Computed values

Zn3(BO3)2 (R-3c) was studied in DFT (r2SCAN), where its bulk elastic modulus equals 116 GPa. Within DFT (r2SCAN), BeB2O4 (P-1) is found to have a bulk elastic modulus of 262 GPa. V₆SiC₃ (P2₁/m, #11) was studied in DFT (r2SCAN), where its bulk elastic modulus equals 244 GPa. Within DFT (r2SCAN), CdFe₂S₄ (P-3m1, #164) is found to have a bulk elastic modulus of 31 GPa. Ti₄Mn₅NiSi₂ (Amm2, #38) was studied in DFT (r2SCAN), where its bulk elastic modulus equals 115 GPa. Within DFT (r2SCAN), Mg₄HfPd₁₅ (P4/mmm, #123) is found to have a bulk elastic modulus of 150 GPa. KCuS (Cmcm, #63) was studied in r2SCAN+rVV10, where its bulk elastic modulus equals 23 GPa. Co2BeB (P-6m2) was studied in DFT (r2SCAN), where its bulk elastic modulus equals 200 GPa.